compound & symmetry & system & method & remark & result \\
\hline
Ga$_8$Pd$_{15}$CoSc$_4$Mg$_4$ & #44 & - & PBEsol & - & average DOS within approximately ±0.4 eV of the Fermi level 0.496 states/eV per atom; spin polarisation in the vicinity of the Fermi level -1.63 %; highest spin moment of any atom 0.412 μ_B \\
CuAg$_6$ & #139 & - & LDA & - & average DOS within approximately ±0.4 eV of the Fermi level 0.266 states/eV per atom \\
Ti4RhPd & P4/mmm & neutral Rh-on-Ti antisite (next to 4 Pd, 1 Rh and 9 Ti), 54-atom cell & r²SCAN & - & average DOS within approximately ±0.4 eV of the Fermi level 0.691 states/eV per atom \\
Sn$_2$Ca$_5$Sb & #69 & lead substituting for tin ($\mathrm{Pb_{Sn}}$), 1 in 8 & PBEsol & - & average DOS within approximately ±0.4 eV of the Fermi level 0.344 states/eV per atom \\
Rh3Ge2 & P-3m1 & neutral Rh vacancy (12-fold site), 30-atom cell & r2SCAN+SOC & doubtful & average DOS within approximately ±0.4 eV of the Fermi level 0.307 states/eV per atom \\
Ga$_2$Pt$_9$Y & #123 & neutral platinum vacancy ($\mathrm{V_{Pt}}$) (site 4 of 4), 24-atom cell & AM05 & - & average DOS within approximately ±0.4 eV of the Fermi level 0.589 states/eV per atom \\
Ni$_3$PtFe$_4$ & #123 & - & v2-sregTM & - & average DOS within approximately ±0.4 eV of the Fermi level 0.687 states/eV per atom; spin polarisation in the vicinity of the Fermi level -48.02 %; highest spin moment of any atom 2.786 μ_B \\
ordered Hf$_{0.5}$Zr$_{3.5}$FeNiAs$_2$ & #8 & - & HSE06 & - & average DOS within approximately ±0.4 eV of the Fermi level 0.549 states/eV per atom \\